crystal	space group	functional	result
orthorhombic Hf₃NiPt₂GaAl₂	Amm2	DFT-r2SCAN	distance between the nearest nickel and aluminum atoms 2.45 Å; distance between the nearest nickel and gallium atoms 2.48 Å; distance between the nearest platinum and aluminum atoms 2.69 Å; distance between the nearest hafnium and platinum atoms 2.76 Å
hexagonal TaPtCu	P6̄m2	DFT-r2SCAN	distance between the nearest platinum and copper atoms 2.50 Å; first-neighbor distance r(Ta–Ta) 2.72 Å